Calculated properties

(0 0 1) monoclinic Ag₂CO₃ surface, 9.8 Å thick film
functional: DFT-LDA
ionization energy: 6.36 eV